Calculated properties

1. ordered HgI₁.₅Cl₀.₅ (space group C2): the Wannier-Mott model (on r²SCAN's masses and permittivity) radius of the exciton by the Wannier-Mott model 15.3 Å, binding energy of the exciton by the Wannier-Mott model 0.090 eV
2. Cd(OH)F (space group P2₁2₁2₁): the Wannier-Mott model (on r²SCAN's masses and permittivity) radius of the exciton by the Wannier-Mott model 4.3 Å, binding energy of the exciton by the Wannier-Mott model 0.573 eV
3. tetragonal CsAuI3 perovskite (space group I4/mmm): the Wannier-Mott model (on r²SCAN's masses and permittivity) radius of the exciton by the Wannier-Mott model 54.1 Å, binding energy of the exciton by the Wannier-Mott model 0.013 eV
4. RbNaTe (space group P4/nmm): the Wannier-Mott model (on r²SCAN's masses and permittivity) radius of the exciton by the Wannier-Mott model 11.0 Å, binding energy of the exciton by the Wannier-Mott model 0.167 eV